{"compound": "In-Ga-O in the amorphous phase (In:Ga at. ratio 2:1)", "system": "O atom (of a hydroxyl; neighbours In at 2.13 Å (which has 5 O), In at 2.14 Å (6 O); H at 0.977 Å; 0.98 Å from the defect) at interstitial H (charge +1; as a hydroxyl; nearest metals In at 2.6 Å, In at 2.8 Å, In at 2.8 Å, Ga at 3.3 Å and In at 3.6 Å), spectrum broadened by 1 eV, photon energies calibrated using the experimental ZnO peak", "method": "LAK with a full core hole on r²SCAN geometries", "remark": "such values missed their lab check; a learned potential made the glass", "O K-edge XANES onset energy at σ = 0.25 Mb [eV]": 532.62, "centroid energy of the O K-edge absorption spectrum between 528 and 548 eV [eV]": 539.32, "O K-edge XAS peak position (1st of 4 peaks) [eV]": 533.7, "absorption peak position E_peak at the O K edge (peak 2 of 4) [eV]": 536.4, "energy of the 3rd of 4 absorption maxima at the oxygen K edge [eV]": 539.3, "O K-edge XAS peak position (4th of 4 peaks) [eV]": 547.3}
{"compound": "monoclinic HfO2", "space_group": "P21/c", "system": "La on Hf's site next to interstitial H, in its lowest form at each charge", "method": "hybrid DFT (HSE06)", "remark": "not checked against measurements", "E(0/2−) - E_VBM [eV]": 4.20, "rate of change with pressure of ET − EV for the (0/-2) level [meV/GPa]": 2, "pressure coefficient of EC − ε(0/-2) [meV/GPa]": -2}
{"compound": "reaction (Cp)* → CHCHCHCHCH* on Al-terminated NiAl(100)", "method": "harmonic transition-state theory on optB88-vdW//rev-vdW-DF2", "remark": "the same calculation in rev-vdW-DF2 missed its lab check on barriers", "200 °C forward rate constant, log10(k/s⁻¹)": -2.5, "300 °C forward rate constant, log10(k/s⁻¹)": 0.3, "400 °C forward rate constant, log10(k/s⁻¹)": 2.3, "log10 kb(300 °C) in s⁻¹, backward reaction": 0.5}
{"compound": "otherwise H-covered diamond(111)", "system": "reaction NH3(g) → NH2* + H* (dissociative adsorption) at two neighbouring top atoms (bare C and bare C), 0.88 nm² cell", "method": "r²SCAN+rVV10", "remark": "this method missed its lab check on barriers; a spin crossing wasn't calculated; a structure isn't fully relaxed; its electronic state is in doubt", "saddle-point energy relative to the separated reactants [eV]": 0.30}
{"compound": "amorphous In-Ga-Zn oxide (In:Ga:Zn = 4:1:1)", "system": "In atom (bonded to 6 O; 3.77 Å from the defect) at interstitial H (charge -1; as a hydroxyl; nearest metals In at 2.6 Å, In at 2.7 Å, In at 2.8 Å, Zn at 3.2 Å and In at 3.2 Å)", "method": "HSE06 on r²SCAN geometries", "remark": "such values missed their lab check, which had only other elements; a learned potential made the glass; it may ionize in a larger cell; metals trap two of the electrons, and in HSE06 such forms are almost never as stable as charge +1", "¹¹⁵In quadrupolar coupling constant C_Q [MHz]": -166}
{"compound": "α-cristobalite SiO2(101) surface with 4.9 single silanol groups per nm²", "system": "band of the O-H stretch of OH bonded to Al (2 modes per cell) at the reacting site before the step Al-O-H* + HfCl4 → Al-O-HfCl3* + HCl (earlier: AlMe3 monomer binds at O-H and loses Me as CH4, then H2O replaces the grafted group's Me with OH, releasing CH4 (twice)), 1.6 nm² supercell", "method": "r²SCAN+rVV10", "remark": "not checked against measurements", "infrared intensity I⊥ (per cell, field perpendicular to the surface plane) [km/mol]": 52}
{"compound": "Mo", "space_group": "Im-3m", "system": "solute Bi on the (110) surface, Bi adsorbed on the terrace of unreconstructed stepped (5 4 -1), with 11.5 Å terraces and step edges parallel to [1-11], one adatom every 8.1 Å along the step direction", "method": "DFT (PBEsol)", "remark": "converged only to about 0.04 eV", "work-function shift Δφ with respect to the clean surface [eV]": -0.10}
{"compound": "CO adsorbed on bare Ag(111)", "system": "coverage 0.87 per nm², intact", "method": "r²SCAN+rVV10", "deformation energy of the substrate [eV]": 0.02, "E_def(adsorbate) [eV]": 0.00, "adsorbate-slab interaction energy, excluding deformation energies [eV]": -0.39, "E_ads,nl (nonlocal dispersion part of the adsorption energy) [eV]": -0.15, "adsorption-induced change in zero-point energy [eV]": 0.03, "ω_max of the adsorbate (harmonic) [cm-1]": 2107}
{"compound": "restructured pre-fluorinated wurtzite ZnO(10-10) carrying F, following adsorption of 4.5 HF nm⁻²", "system": "surface unit cell of 1.34 nm²", "method": "HSE06//r²SCAN+rVV10", "remark": "a rebuilt layer, which a real surface needn't reach", "ΔE_vac vs. the unmodified surface (referenced to the potential deep in the slab) [eV]": -0.44}
{"compound": "oxygen vacancy in amorphous indium–silicon oxide (In:Si atomic ratio 5:1)", "system": "per-site values, averaged", "method": "DD-PBE0", "remark": "a learned potential made the glass; leaves out levels buried in the valence band, so may be too shallow; some of its traps are shallow in r2SCAN, and may ionise in a larger cell", "ε_def − E_CBM (occupied Kohn-Sham level), q = 0 [eV]": -2.05}
{"compound": "regular Si–Si bond with a single additional H atom, near the SiO2/unstrained Si0.5Ge0.5(001) interface", "system": "0.7 Å from interface 2 on the Si0.5Ge0.5 side", "method": "hybrid DFT (HSE06)", "remark": "one site in one model; shallow levels aren't counted; the passivant doesn't stay bonded at the defect", "q(EF = E_VBM), Si0.5Ge0.5 [e]": 1, "equilibrium charge state with EF at the conduction band edge of Si0.5Ge0.5 [e]": -1}
{"compound": "SiH3SiH2 adsorbate on Ni/Si-terminated NiSi(111) with a preadsorbed iPr-amd density of 1.3 nm⁻²", "system": "1.54 nm² cell, iPr-amd: N,N'-diisopropylacetamidinate", "method": "r²SCAN+rVV10//rev-vdW-DF2", "remark": "the same calculation in rev-vdW-DF2 missed its lab check on clean surfaces; the clean surface's cell may differ in width", "ΔΔE_ads vs. clean surface (positive = weaker binding) [eV]": -0.19}
{"compound": "adsorbate-free Ni (111) facet", "system": "surface Ni atom (bonded to H and 9 Ni; level with the adsorbate-free surface's top heavy atom; one of 4 alike) beside the adsorbed product of the step H2 → H* + H* (H2 dissociates at a bond to H), 1.20 nm⁻² coverage", "method": "r²SCAN+rVV10", "remark": "the product may have lower forms", "d(Ni–H) [Å]": 1.71, "shortest Ni–Ni bond length [Å]": 2.43, "longest Ni-Ni bond distance [Å]": 2.47}
{"compound": "monoclinic ZrO2", "system": "complex of a Sc-on-Zr substitution and a C-on-O substitution, charge +1, spin 1, on the O site with 3 Zr at a mean 2.09 Å, about C1 symmetry, nucleus: Sc with 6 O at 2.03 to 2.22 Å and 1 C at 2.37 Å, part of the defect, 2.37 Å from the atom with the most spin", "method": "DD-PBE0 on HSE06 geometries", "atomic spin population (Voronoi partitioning) [electrons]": 0.079}
{"compound": "In-Ga-O in the amorphous phase (In:Ga at. ratio 1:2)", "system": "O atom (bonded to 1 In and 3 Ga at 1.88 to 2.30 Å), undefected host, quenched structure no. 4", "method": "HSE06 on r²SCAN geometries", "remark": "such values missed their lab check; a learned potential made the glass", "C_Q (e²qQ/h) of ¹⁷O [MHz]": 2.89}
{"compound": "Cu", "space_group": "Fm-3m", "system": "Ir-N pair (Ir on Cu's site and interstitial N), 108-site cell, d_pair = 1.95 Å, 4 host neighbors in common, CN(N–Cu) = 5", "method": "DFT (r2SCAN)", "remark": "not checked against measurements; may not be converged with the k-mesh", "pair binding energy (positive when binding is favorable) [eV]": -0.022}